Computed values

gas-phase reaction e + ZrFCl → ZrF + Cl⁺ + 2e by CCSD(T)//ωB97X-D3(BJ) (remark: not checked against measurements; a ground state's spin is unsure) → 0 K thermochemical threshold energy 17.90 eV
HfF4 surface with (100) orientation, reaction Hf(CH3)3* + F* → Hf vacancy + HfF(CH3)3(g) at a top Hf atom (originally bonded to 6 F), 1.52 nm² cell by HSE06-D3(BJ)//r2SCAN+rVV10 (remark: not checked against measurements) → etch product desorption energy 2.43 eV
bare (100)-oriented silicon surface with asymmetric dimers in a primitive (2×2) pattern, surface Si atom (bonded to 3 Si, and to N of the adsorbate; 0.5 Å below the adsorbate-free surface's top heavy atom) beside intact adsorbed N2H4, coverage 0.85 per nm² by r2SCAN ΔSCF on r2SCAN+rVV10 geometries (remark: at best metastable, as a reacted form is lower) → Si 2p3/2 core ionization energy (relative to the vacuum level of the surface with no adsorbate, calibrated using one experimental peak) 104.95 eV, ΔBE(Si 2p3/2) vs. the substrate peak 0.70 eV, initial-state Si 2p3/2 chemical shift referenced to the substrate signal 0.55 eV, ΔBE_final(Si 2p3/2) vs. substrate peak 0.15 eV
low-density a-InGaZnO4 model with ρ = 4.75 g·cm⁻³, Ga atom (bonded to 4 O at 1.83 to 1.87 Å) (the higher in coupling of 2 such), defect-free, quenched sample 6 by HSE06 on r2SCAN geometries (remark: such values missed their lab check; a learned potential made the glass) → ⁷¹Ga quadrupolar coupling constant C_Q 17.6 MHz
dissociation of adsorbed Ta(CH3)3Cl2 into adsorbed Ta(CH3)2Cl2 and CH3 on the Al-terminated Al3Ta(110) surface by optB88-vdW//rev-vdW-DF2 (remark: the same calculation in rev-vdW-DF2 missed its lab check; an adsorbed state has a lower form, perhaps behind a barrier; DFT didn't follow the whole path) → forward activation barrier from the adsorbed reactant 0.38 eV
orthorhombic hafnium monosilicide (Pnma), random substitution of hafnium by silicon, 6.2 per 100 lattice sites, or 12% of the Hf sites by DFT (PBEsol) (remark: many defects may have changed form on relaxing; not fully relaxed) → typical nearest-neighbour Hf–Hf separation 3.30 Å, typical distance d(Hf–Si) to the closest Si atom 2.67 Å, typical nearest-neighbour Si–Si separation 2.42 Å
bare Ru(0001), C atom (in C2H6Pt; bonded to 3 H and Pt; one of 2 alike) of reacted Pt(MeCp)Me3 (split into C2H6Pt (on Ru), C6H7 (on Ru) and CH3 (on Ru)), coverage 0.99 per nm² by RPBE ΔSCF on r2SCAN+rVV10 geometries (remark: not checked against measurements; other products may be lower) → C 1s BE shift (adsorbate-free surface WF added, ref. C bonded to 3 H and Pt in MeCpPtMe3 gas) -0.98 eV
N on O's site in amorphous In-Ga oxide (In:Ga = 1:5), at an O site originally bonded to Ga at 1.82 Å, Ga at 1.85 Å, In at 2.13 Å by HISS (remark: a learned potential made the glass; not checked against measurements, and a related check on crystals missed; a single hole may be bound too weakly; one site in one model) → donor ionization energy (+1/0) 2.23 eV, E_CBM - E(0/-1) 1.40 eV, E(+1/0) - E_VBM 1.81 eV, acceptor ionization energy (0/-1) 2.65 eV
gas-phase dissociative ionization e⁻ + GaF3(py) → GaF2(py) + F⁺ + 2 e⁻, py: pyridine by r2SCAN-D4//ωB97X-D3(BJ) (remark: not checked against measurements) → 0 K thermochemical threshold energy 23.09 eV
amorphous TiO2 with 4.1 OH per nm², bis(ethylcyclopentadienyl)ruthenium adsorbed on a full inhibitor layer of 3-hexyne (bound by hexyne + H* → C6H11*; 2.7 per nm²), 1.46 nm² cell by optB88-vdW//r2SCAN+rVV10 (remark: not checked against measurements; one patch of a glass that a learned potential made) → molecular ΔE_ads (negative for binding) -0.91 eV
zinc-blende-type GaN alloyed with Ca and Ta at cation fractions of 8.33% and 4.17%, respectively, stress-free, one quasi-random Ga42Ca4Ta2N48 cell by HSE06 on r2SCAN+rVV10 geometries (remark: this method missed its lab check) → calculated band gap (counting any defect levels) 2.3 eV
isolated neutral N–Ar atom pair, lowest electronic state found, relative to the separate atoms by scalar-relativistic CCSD(T) (remark: not checked against measurements) → energy relative to the separated atoms at R = 0.8 Å 75.61 eV, energy relative to the separated atoms at R = 0.9 Å 44.24 eV, energy relative to the separated atoms at R = 1 Å 26.46 eV, energy relative to the separated atoms at R = 1.1 Å 16.41 eV, energy relative to the separated atoms at R = 1.2 Å 10.72 eV, energy relative to the separated atoms at R = 1.3 Å 7.471 eV